Simulation summary

- TiWRu3CoNi2 [P-4m2]: PET-OMat-S (machine-learned potential) ΔH_mix relative to TiWRu₃Co₃ (P4̄m2) and TiWRu₃Ni₃ (P4̄m2) -5.252 meV per atom